{"formula": "CsCl-type CsI (110)", "sg": "Pm3̄m", "case": "13.2 Å thick film", "xc": "revPBE+D3", "electron affinity [eV]": 1.38, "experiment": "CsI (Pm-3m): electron affinity = 0.1 eV"}
{"formula": "CdMnSeTe (112̄0)", "sg": "R3m", "case": "6.5 Å thick film", "xc": "PBE", "remark": "not the ground state", "electron affinity [eV]": 4.26}
{"formula": "orthorhombic PtSi", "sg": "Pnma", "case": "(010) surface, 5.4 Å film", "xc": "PBEsol", "mean distance to the nearest neighbour [Å]": 2.376, "distance between the film's outermost nuclei [Å]": 3.494, "shortest distance between two atoms [Å]": 2.360}
{"formula": "alpha-cristobalite GeO2", "sg": "P41212", "xc": "MACE-MPA-0 (machine-learned potential)", "elastic constant C44 [GPa]": 40.77}